Computed values

amorphous indium gallium zinc oxide with an atomic ratio of In:Ga:Zn = 10:1:1, O atom (bonded to 3 In and 1 Zn; 2.64 Å from the defect) at an O vacancy with one H 2.5 Å away (charge -1; as H on metal; the missing O was bonded to 2 In and 1 Ga; the metals nearest to the vacant site are In at 1.4 Å, Ga at 1.6 Å, In at 2.2 Å, In at 3.2 Å and In at 3.5 Å) by HSE06 on r2SCAN geometries (remark: such values missed their lab check; a learned potential made the glass; metals trap two of the electrons, and in HSE06 such forms are almost never as stable as charge +1) => NQCC C_Q for ¹⁷O 3.55 MHz
amorphous In-Ga-Zn oxide (In:Ga:Zn = 3:1:1), O atom (bonded to 2 In and 2 Zn; 2.92 Å from the defect) at interstitial H (charge -1; as H on metal; nearest metals Zn at 1.6 Å, Ga at 1.8 Å, In at 3.1 Å, In at 3.3 Å and In at 3.3 Å) by LAK on r2SCAN geometries (remark: such values missed their lab check; a learned potential made the glass; usually not the lowest form at this charge) => NQCC C_Q for ¹⁷O 2.16 MHz
amorphous In-Zn-O with In:Zn = 2:1, O atom (bonded to 1 In and 2 Zn; 3.71 Å from the defect) at interstitial H (charge -1; as a hydroxyl; nearest metals Zn at 2.4 Å, In at 2.8 Å, In at 2.9 Å, In at 3.0 Å and In at 3.1 Å) by r2SCAN meta-GGA (remark: not checked against measurements; a learned potential made the glass; metals trap two of the electrons, and in HSE06 such forms are almost never as stable as charge +1; without the cell's charged background, about 0.2 eV higher per unit of positive charge; with the core hole its sign may differ) => O 1s XPS binding energy shift (initial-state approximation) referenced to the mean of all O sites in the defect-free film -0.19 eV, change in the atom's initial-state O 1s binding energy on introducing the defect 0.06 eV
Ta on W's site in free-standing monolayer WS2 (2H) under 2% biaxial compression by HSE06 hybrid DFT (remark: depends on the cell's size; not checked against measurements) => formation energy in the neutral charge state with bulk bcc Ta and bcc W as references -0.28 eV
reaction MoCp2Cl2(g) + CH3OH(g) → Mo(s) + 2 CpH(g) + CO(g) + 2 HCl(g) by r2SCAN+rVV10//rev-vdW-DF2 (remark: this method missed its lab check, putting depositions too far uphill) => ΔE_rxn (electronic) 3.16 eV, reaction free energy at 200 °C with each gas at 1 bar 0.55 eV, reaction free energy at 300 °C with each gas at 1 bar 0.09 eV, reaction free energy at 400 °C with each gas at 1 bar -0.36 eV
CH₃CH(CH₃)OH(ad) on a Rh(111) slab preloaded with 1.9 acac ligands per nm², 1.57 nm² cell, acac: acetylacetonate by rev-vdW-DF2 (remark: this method missed its lab check on clean surfaces; the clean surface's cell may differ in width) => ΔE_ads relative to the clean surface (positive = weaker adsorption) -0.28 eV
near-interface V_Si at SiO₂/4H-SiC(11̄00), on the 4H-SiC side, 2.8 Å from interface 1, site with 4 C nearest neighbors by HSE06 hybrid DFT (remark: one site in one model; this method missed its lab check) => C1̄3 A_iso for the atom with the most unpaired spin in the -2 charge state 62.7 MHz
thermal ALD of Mo5Si3 on Si-terminated Mo5Si3(110) from MoI4, then SiH3N(CH3)2, doses: 10 Pa for 2 s then 100 Pa for 10 s, with 5 s purges by a mean-field microkinetic model on r2SCAN+rVV10//rev-vdW-DF2 (worse than guessing on published processes) (remark: this model missed its lab check; growth from the precursor alone may be false; some by-products' volatility is assumed; no growth of Mo5Si3, with solid C favoured; that may be false, as this functional puts deposition too far uphill; not yet steady) => net Mo GPC at 200 °C 0.00 atoms/nm², net Si GPC at 200 °C 0.00 atoms/nm²
a shorted capacitor of wurtzite AlN (0001) between Pt(111) electrodes, 8 cation planes thick, fcc Pt strained to fit the film, abrupt single-domain model, with 1/3 N removed for each outermost cation at its top interface, polarized away from the top interface by PBEsol with a finer k-mesh on r2SCAN+rVV10 geometries (remark: not checked against measurements; an electrode reconstructed; an electrode reconstructed in the reference capacitor; includes any change in the interface's reconstruction) => energy change from the stoichiometric interface (relative to N2 at 0 K, uncorrected) 1.78 eV per N removed
monoclinic gallium oxide, S-on-O substitution (S_O), O site in a shell of 3 Ga, mean radius 1.91 Å, charge states +3 and +2 with net moments of 1 μB and 0 μB respectively by r2SCAN meta-GGA (remark: one charge is never the lowest (negative U); one charge would lose its carrier to a band; from an extrapolated curve; such barriers missed their lab check, and real ones can be far lower) => electron capture barrier E_b (classical, CCD, initial charge state q = +3) 0.95 eV, Marcus electron-capture barrier, q = +3 1.28 eV
amorphous indium gallium zinc oxide with an atomic ratio of In:Ga:Zn = 2:1:3, In atom (bonded to 5 O at 2.05 to 2.27 Å), sample 3, generated by quenching, no defect introduced by r2SCAN with semicore states (remark: such values missed their lab check, which had only other elements; a learned potential made the glass) => ¹¹⁵In NMR quadrupolar coupling parameter C_Q -148 MHz
hydroxylated α-Al2O3(0001), with 15.3 bridging OH per nm², C atom (in a molecule with no bond to the surface; bonded to H, 2 C and Ru; one of 10 alike) of intact adsorbed RuCp2, coverage 0.73 per nm² by PBEsol ΔSCF on r2SCAN+rVV10 geometries (remark: not checked against measurements) => core-level C 1s binding-energy shift (relative to C bonded to H, 2 C and Ru in gaseous RuCp2) -0.90 eV
O vacancy occupied by a single H atom in amorphous In-Ga-Mg-O (In:Ga:Mg = 1:1:1), site mean, E_F set to the CBM, μ values = ½E(O₂) and ½E(H₂) by HSE06 hybrid DFT (remark: a learned potential made the glass; not checked against measurements) => E_f (q = +1) 3.62 eV
acid hydrolysis of the Si–N bond in the silicon nitride cluster model SiF₃-NHSiH₃ by H₃O⁺ in aqueous solution, +1 explicit H2O, [etchant] = 1 M, associative route by ωB97M-V/C-PCM//B3LYP-D4 (remark: this method missed its lab check; the change with temperature is unreliable; with so few waters the barrier may be far off; ωB97M-V's Si-N barriers are far below those from measured etch rates) => log10 of the per-bond transition state theory rate in s⁻¹ at 80 °C in 1 M etchant 5.2, log10 of the per-bond transition state theory rate in s⁻¹ at 160 °C in 1 M etchant 5.3
bare CoSi2(111), ending in a Si-Co-Si trilayer, ordered monolayer of the amine C12H27N (R-NH2 → RNH2*, R = dodecyl), Γ = 4.1 molecules nm⁻², 2/cell by BEEF-vdW on rev-vdW-DF2 geometries (remark: not checked against measurements) => work function of the bare surface 5.37 eV
Ir(111) with a (2×2) O adlayer at quarter-monolayer coverage in fcc hollows, band of the antisymmetric Pt-C stretch of CH3 bonded to Pt (one mode per cell) at the reacting site after the step Pt(MeCp)Me3 → C9H15Pt* + H* (Pt(MeCp)Me3 dissociates at a C-H bond of the ring's methyl), cell area 1.0 nm² by r2SCAN+rVV10 (remark: the product may have lower forms) => average length of the stretching bonds 2.052 angstrom, longitudinal Cartesian force constant between the bonded atoms 10.7 eV/Å²
SiHCl₃* → SiCl₃* + H* on the Si-terminated NbSi₂(101̄2) surface with 3.9 N(CH₃)₂/nm² preadsorbed, surface cell area 1.53 nm² by harmonic transition-state theory on RPBE//rev-vdW-DF2 (remark: the surface itself rearranges; the barrier may be too low, as DFT didn't follow the whole path; may be too fast, as any rise to the separated fragments isn't counted; the reactant is unbound in this method, so this means little) => base-10 logarithm of the forward reaction rate constant in s⁻¹ at 200 °C -1.5, base-10 logarithm of the forward reaction rate constant in s⁻¹ at 300 °C 1.0, base-10 logarithm of the forward reaction rate constant in s⁻¹ at 400 °C 2.7
monoclinic hafnium oxide [P2₁/c, No. 14], Al–Sn complex (Al_Hf–Sn_Hf), charge 0, spin 1/2, about C1 symmetry, nucleus: Sn with 7 O at 2.03 to 2.37 Å, part of the defect, 2.28 Å from the atom with the most spin by HSE06 hybrid DFT (remark: a lower, rearranged state exists; the isotropic part lacks core polarization) => Fermi contact term of the ¹¹⁹Sn hyperfine interaction 74.8 MHz, A_dip(¹¹⁹Sn) (A∥ = A_iso + 2A_dip) 4.11 MHz
Pca2₁ ZrO₂ with 12.5% Ce on the cation sites, uniform cation-plane-crossing switching path through Pbcm (oxygen crosses), (111) film, ε_biax = +2%, one quasirandom Zr₂₈Ce₄O₆₄ cell by r2SCAN+rVV10 => average anion displacement during polarization switching, measured against the cations 0.821 angstrom, effective anion charge averaged over the switching path -2.03 e
reactant complex of the gas-phase protolysis WH2Cp2 + CH3CH(CH3)OH → WH(CH3CH(CH3)O)Cp2 + H2, singlet spin state by ωB97X-D3(BJ) => internuclear distance R(H–H) of the bond created by the reaction 1.93 angstrom, H–H Mayer bond order (bond formed in the reaction) 0.04
p(2×2) buckled-dimer reconstruction of clean Si(100), band of the Si-Si stretch of Si bonded to three C and Si (mixed with the motion of the slab's own bonds; one mode per cell) at the reacting site after the step SiMe3(NMe2) → SiMe3* + NMe2*, cell area 1.2 nm² by DFT (PBEsol) (remark: not checked against measurements; the product may have lower forms; rough, from few k-points) => IR band intensity per simulation cell (sum over both field directions parallel to the surface) 29 km/mol
vacant O site near the boundary between non-crystalline HfO₂ and non-crystalline SiO₂ (model 2), 0.6 Å into the amorphous SiO2 from interface 1, total charge 0, reaction: the O vacancy + H2 → 2 H on its cations by r2SCAN+rVV10 (remark: one path at one site in one model; the bonds that change differ from those named; not checked against measurements) => energy of the initial state with respect to the neutral site plus free H₂ 0.22 eV, transition-state energy, E_TS, with the bare neutral site and H₂ in the gas phase as the energy zero 2.42 eV, final-state energy relative to the isolated neutral site and gas-phase H₂ -0.15 eV
zinc-blende ZnSe [F-43m], As on Zn's site, charge +1 by r2SCAN meta-GGA => d(As–Se) for the 4 closest Se atoms 2.60 angstrom, harmonic arsenic–selenium stretch constant for the 4 closest selenium atoms 3.2 eV/Å²
single Bi adatom on the Al(111) surface by DFT (PBEsol) (remark: the same calculation in r2SCAN+rVV10 missed its lab check on barriers) => lowest-barrier direction's hop activation energy 0.163 eV